First-principles data

Formula	Space group	Method	Result
LiO₂Ta	P6₃/mmc	DFT-PBEsol	C33 257.7 GPa; C44 65.51 GPa; maximum zone-centre phonon frequency ω_max of the modelled cell 680.0 cm⁻¹; polycrystalline Poisson's ratio ν (Hill average) 0.227; longitudinal acoustic velocity (polycrystalline average) 5.809 km/s; polycrystalline shear wave velocity 3.452 km/s
AsCMoTi	P6̄m2	DFT-PBEsol	C33 351.7 GPa; C44 148.3 GPa; polycrystalline Poisson's ratio ν (Hill average) 0.267; longitudinal acoustic velocity (polycrystalline average) 7.119 km/s; polycrystalline shear wave velocity 4.016 km/s; Debye temperature derived from elastic moduli 567.7 K
Cd₂Pb₄Se₅Te	P3̄m1	DFT-PBEsol	C33 82.20 GPa; C44 34.81 GPa; polycrystalline Poisson's ratio ν (Hill average) 0.300; longitudinal acoustic velocity (polycrystalline average) 3.375 km/s; polycrystalline shear wave velocity 1.803 km/s; Debye temperature derived from elastic moduli 199.8 K
Ga₃In₂Sb₅	R3m	DFT-PBEsol	C33 93.10 GPa; C44 22.59 GPa; polycrystalline Poisson's ratio ν (Hill average) 0.277; estimated Vickers hardness (empirical correlation) 3.737 GPa; longitudinal acoustic velocity (polycrystalline average) 3.777 km/s; polycrystalline shear wave velocity 2.099 km/s
ScZrSi2Sb2	P4mm	DFT-HSE06	C33 188.6 GPa; C44 84.11 GPa; polycrystalline Poisson's ratio ν (Hill average) 0.185; longitudinal acoustic velocity (polycrystalline average) 5.847 km/s; polycrystalline shear wave velocity 3.633 km/s; Debye temperature derived from elastic moduli 437.2 K
GeP₄SiZn₂	I4̄	DFT (LDA)	C33 144.4 GPa; C44 73.68 GPa; polycrystalline Poisson's ratio ν (Hill average) 0.245; longitudinal acoustic velocity (polycrystalline average) 6.561 km/s; polycrystalline shear wave velocity 3.814 km/s; Debye temperature derived from elastic moduli 474.4 K
LiNiZn₅	P4/mmm	DFT-PBEsol	C33 110.9 GPa; C44 36.25 GPa; polycrystalline Poisson's ratio ν (Hill average) 0.345; longitudinal acoustic velocity (polycrystalline average) 4.332 km/s; polycrystalline shear wave velocity 2.105 km/s; Debye temperature derived from elastic moduli 292.5 K
AuCMo₂	P6₃/mmc	DFT-PBEsol	C33 357.1 GPa; C44 81.22 GPa; polycrystalline Poisson's ratio ν (Hill average) 0.334; longitudinal acoustic velocity (polycrystalline average) 5.410 km/s; polycrystalline shear wave velocity 2.703 km/s; Debye temperature derived from elastic moduli 377.6 K
Se₆Sn₂Te	P3̄1m	HSE06+D3(BJ)	C33 39.15 GPa; C44 14.39 GPa; maximum zone-centre phonon frequency ω_max of the modelled cell 256.8 cm⁻¹; polycrystalline Poisson's ratio ν (Hill average) 0.269
Cu₆PdPt	P4/mmm	DFT-PBEsol	C33 230.1 GPa; C44 88.28 GPa; polycrystalline Poisson's ratio ν (Hill average) 0.357; longitudinal acoustic velocity (polycrystalline average) 4.805 km/s; polycrystalline shear wave velocity 2.268 km/s; Debye temperature derived from elastic moduli 329.4 K
AgI₆InNaY	R3	DFT-PBEsol	C33 23.27 GPa; C44 6.08 GPa; maximum zone-centre phonon frequency ω_max of the modelled cell 159.6 cm⁻¹; mixing enthalpy with respect to R3 Na₂YInI₆ and R3 Ag₂YInI₆ 3.065 meV/atom; polycrystalline Poisson's ratio ν (Hill average) 0.375; longitudinal acoustic velocity (polycrystalline average) 2.249 km/s
Pt₂ScSn	P6₃/mmc	DFT-PBEsol	C33 227.0 GPa; C44 37.57 GPa; polycrystalline Poisson's ratio ν (Hill average) 0.363; longitudinal acoustic velocity (polycrystalline average) 4.244 km/s; polycrystalline shear wave velocity 1.969 km/s; Debye temperature derived from elastic moduli 250.4 K
CaGeMg	P6₃/mmc	HISS	C33 39.55 GPa; C44 43.38 GPa; polycrystalline Poisson's ratio ν (Hill average) 0.180; longitudinal acoustic velocity (polycrystalline average) 5.279 km/s; polycrystalline shear wave velocity 3.299 km/s; Debye temperature derived from elastic moduli 377.5 K
LiCaScF6	P3	DFT-HSE06	C33 125.4 GPa; C44 54.95 GPa; polycrystalline Poisson's ratio ν (Hill average) 0.306; longitudinal acoustic velocity (polycrystalline average) 6.323 km/s; polycrystalline shear wave velocity 3.344 km/s; Debye temperature derived from elastic moduli 505.1 K
SSe₅Ti₃	P3m1	r2SCAN+rVV10	C33 38.49 GPa; C44 13.36 GPa; polycrystalline Poisson's ratio ν (Hill average) 0.218
Al₃Co₂	P3̄m1	DFT-HSE06	C33 312.6 GPa; C44 75.34 GPa; polycrystalline Poisson's ratio ν (Hill average) 0.272; longitudinal acoustic velocity (polycrystalline average) 7.306 km/s; polycrystalline shear wave velocity 4.089 km/s; Debye temperature derived from elastic moduli 574.0 K